{"compound": "the reaction HCOOH* → COOH* + H* on Rh(211) precovered with 5.6 Cl per nm²", "system": "1.07 nm² cell", "method": "harmonic transition-state theory on RPBE//rev-vdW-DF2", "remark": "the barrier may be too high, as the path starts above the reactants' lowest state; any barrier to entering the layer is left out", "log10 of the probability of reaction per impinging gas molecule at 300 °C, provided the layer does not block it": -12.9}
{"compound": "SiO2 on the polar faces of GaN", "system": "Ga atom (bonded to 3 N at 1.90 to 1.91 Å and 1 S at 2.25 Å; bonded to the added S; 1.5 Å into the GaN from the interface at the N face (000-1) of GaN) at an N dangling bond (backed by three Ga) with S in place of the N (charge 0; 0.4 Å into the GaN from the interface at the N face (000-1) of GaN) in a stack", "method": "DFT-HSE06", "remark": "one small model of the interface", "ground-state intrinsic atomic orbital charge q_IAO of Ga [e]": 0.73}
{"compound": "reaction Ir(hfac)(CO)2* → Ir(CO)2* + hfac* on Ir(211) precovered with 5.5 CH3 per nm²", "system": "1.82 nm² cell, hfac: hexafluoroacetylacetonate", "method": "harmonic transition-state theory on optB88-vdW//rev-vdW-DF2", "remark": "the same calculation in rev-vdW-DF2 missed its lab check on clean surfaces' barriers; may be too fast, as any rise to the separated fragments isn't counted", "lg(k_fwd/s⁻¹) at 200 °C": 8.2, "lg(k_fwd/s⁻¹) at 300 °C": 9.1, "lg(k_fwd/s⁻¹) at 400 °C": 9.7, "log10 of the probability of reaction per impinging gas molecule at 300 °C, provided the layer does not block it": 0.0}
{"compound": "In-Ga-Zn oxide (amorphous, 3:1:1 metal atomic ratio)", "system": "In atom (bonded to 5 O at 2.14 to 2.20 Å), undefected host, quenched structure no. 5", "method": "LAK on r2SCAN geometries", "remark": "such values missed their lab check, which had only other elements; a learned potential made the glass", "indium-115 quadrupolar coupling C_Q [MHz]": 202}
{"compound": "cubic MgZn7Se8", "space_group": "F-43m, No. 216", "system": "As_{Zn} center, ordered alloy, 4b site with 4 Se nearest neighbors at an average distance of 2.47 Å, chemical potentials set to those of the pure elements", "method": "DFT-HSE06", "remark": "not checked against measurements", "defect formation energy at mid-gap [eV]": 3.07, "preferred defect charge q with the electron chemical potential at mid-gap [e]": 1, "charge-state +2 formation energy (E_F at the VB maximum) [eV]": 1.63, "charge-state +1 formation energy (E_F at the VB maximum) [eV]": 1.82, "charge-state 0 formation energy (E_F at the VB maximum) [eV]": 3.61, "charge-state -1 formation energy (E_F at the VB maximum) [eV]": 5.79}
{"compound": "β-gallium sesquioxide", "system": "Li_{Ga}-Si_{Ga} associate, charge +1, spin 1, on the Ga site with 4 O at a mean 1.84 Å and the Ga site with 4 O at a mean 1.84 Å, about C1 symmetry", "method": "r2SCAN on HSE06 geometries", "total spin-up minus spin-down population of the Ga atoms [electrons]": -0.04, "total spin-up minus spin-down population of the Li atoms [electrons]": -0.01, "total spin-up minus spin-down population of the O atoms [electrons]": 2.05, "total spin-up minus spin-down population of the Si atoms [electrons]": 0.00}
{"compound": "cyclo[C(CHC)CHCHCHCH] adsorbed on Al-terminated Ni2Al3(10-11)", "method": "RPBE//rev-vdW-DF2", "remark": "the same calculation in rev-vdW-DF2 missed its lab check", "formation energy relative to CH4(g) and H2(g) [eV]": 8.71}
{"compound": "cubic Ga3AlP4", "space_group": "P-43m, No. 215", "system": "Ag_{Al} center, ordered phase of the alloy", "method": "r2SCAN with HSE06 band edges + a polaron self-interaction correction", "remark": "may be too deep; less sure for a partly filled d or f shell; a charge may not be stable", "(2-/1-) CTL above the VBM [eV]": 1.05, "(2-/1-) CTL below the CBM [eV]": 1.23}